compound & space group & system & theory & result \\
\hline
cubic gallium(III) arsenide & - & biaxially strained by -1.2% in the (001) plane & DFT-r2SCAN & strain energy per atom 2.611 meV per atom; ⟨σ_∥⟩ (tension positive) -1.567 GPa \\
rhombohedral zinc germanium nitride & R-3m & - & DFT-PBEsol & compression modulus 216 GPa \\